Calculated properties

## InAl3P4 (P-43m), Na on Al's site, an ordered alloy
r2SCAN results
Bader charge of the Na atom in charge state +1: 0.80 e
Bader charge of the Na atom in charge state 0: 0.79 e
Bader charge of the Na atom in charge state -2: 0.79 e

## ferroelectric lithium tantalate (R3c), Na replacing Ta
r2SCAN results
Bader charge of the Na atom in charge state 0: 0.86 e
Bader charge of the Na atom in charge state -4: 0.86 e

## rhombohedral barium titanate, Na replacing Ti
r2SCAN results
Bader charge of the Na atom in charge state 0: 0.85 e
Bader charge of the Na atom in charge state -1: 0.86 e
Bader charge of the Na atom in charge state -3: 0.85 e